We ran DFT-r2SCAN on VNi5 [Cmmm] and found that its volume per atom is 10.7 Å³ per atom.
We ran PBEsol+DMFT on Mn2Ni2PdCu [P4/mmm] and found that its calculated electronic band gap is 0.00 eV.
When C12H4F4Br2O2 [P-1] is calculated with rVV10, the ΔH_f is -0.46 eV per atom.
We ran DFT-r2SCAN on TaV2Si6 [C222] (-1.5% biaxial strain in the (001) plane) and found that its lattice constant a is 4.585 Å, its lattice parameter b is 7.867 Å, its unit-cell parameter c is 6.437 Å, its crystal density is 6.456 g/cc, its mean nearest-neighbour distance is 2.486 Å and its min. Ta–1NN distance is 2.581 Å.